Simulation summary

r²SCAN+rVV10 gives the NbOI2-type phase of monolayer NbOI2 (at -1% biaxial strain, uniform polarization reversal at fixed lattice, s is the path length over all atoms) (remark: not checked against measurements) a polar displacement of the metals along the metal-oxygen chain axis at s = 0.05 Å of 0.02 Å, a polar displacement of the metals along the metal-oxygen chain axis at s = 0.1 Å of -0.01 Å, a polar displacement of the metals along the metal-oxygen chain axis at s = 0.16 Å of -0.04 Å, a polar displacement of the metals along the metal-oxygen chain axis at s = 0.2 Å of -0.02 Å and a polar displacement of the metals along the metal-oxygen chain axis at s = 0.24 Å of 0.00 Å.